Calculated properties

r2SCAN+U+rVV10 gives Br12 Mn5 Pb1 in C2/m an average partial charge on lead by Bader partitioning of 1.17 e, an average partial charge on manganese by Bader partitioning of 1.35 e and an average partial charge on bromine by Bader partitioning of -0.66 e.
r2SCAN predicts that Pt3 Sc5 in P4/ncc has an average partial charge on scandium by Bader partitioning of 1.53 e and an average partial charge on platinum by Bader partitioning of -2.56 e.